{"formula": "SiO2 on Si(001) under 1.5% biaxial tension", "case": "Si atom (bonded to 1 H at 1.47 Å and 3 O at 1.62 to 1.64 Å; 3.6 Å into the amorphous SiO2 from the interface) in a stack", "xc": "PBEsol ΔSCF on HSE06 geometries", "remark": "atoms' shifts narrowly missed their lab check; one small model of the interface; the frozen core made Si's shifts 12% too large in test molecules; includes this model's interface dipole", "Si 2p chemical shift from the average binding energy in the bulk-like region of the elemental Si [eV]": 3.44, "initial-state contribution to the Si 2p core-level shift relative to the mean line inside the Si [eV]": 1.14, "core-hole screening contribution to the Si 2p shift with respect to the average line inside the elemental silicon [eV]": 2.30}
{"formula": "silicon", "case": "sulfur–germanium complex (S_Si–Ge_Si), charge 0, atom: Si with 3 Si at 2.34 to 2.35 Å and 1 S at 2.36 Å, 2.4 Å from the defect", "xc": "PBEsol ΔSCF on r²SCAN geometries", "remark": "such values missed their lab check; one k-point can split like atoms by about 0.3 eV; the frozen core may make Si's shifts 10 to 20% too large; less sure, as charge may have moved towards the hole", "Si 2p BE shift vs. pristine crystal [eV]": 0.47}